{"formula": "SnGe5", "sg": "P21/m", "case": "(010) surface, 8.2 Å film, hydrogen-capped", "xc": "HSE06", "remark": "doubtful: it includes the strain energy of another functional's geometry", "E_surf with the bulk solid and H2 molecules as reference states [J m⁻²]": 0.287}
{"formula": "SnGe2", "sg": "Imma", "case": "(110) surface, 11.9 Å film, hydrogen-capped", "xc": "PBEsol", "E_surf with the bulk solid and H2 molecules as reference states [J m⁻²]": 0.371}